Calculated properties

orthorhombic perovskite YGaO₃ | PBE0 | band gap by PBE0: 6.55 eV
monoclinic Li₂SbO(BO₃) (Cc) | PBE0 | band gap by PBE0: 5.52 eV
Cs2SrCl4 (Pbam) | PBE0 | band gap by PBE0: 6.97 eV
Ra10V6O25 (P-6) | PBE0 | band gap by PBE0: 4.00 eV
orthorhombic lithium metaarsenite (Iba2) | PBE0 | band gap by PBE0: 5.19 eV
monoclinic SbB₂H₆Br₃ (Cm) | PBE0 | band gap by PBE0: 3.69 eV
orthorhombic Li₂Ca(O₂)₂ (Pnnm) | PBE0 | band gap by PBE0: 4.74 eV
monoclinic KBiO₂ (potassium bismuth oxide) (C2/c) | PBE0 | band gap by PBE0: 3.30 eV